When hexagonal lanthanum platinum boride (LaPt<sub>2</sub>B) [#180] is calculated with r2SCAN, the mean α<sub>L</sub> (1000 K) is 10.0 ×10⁻⁶ K⁻¹ and the mean α<sub>L</sub> (1300 K) is 10.0 ×10⁻⁶ K⁻¹.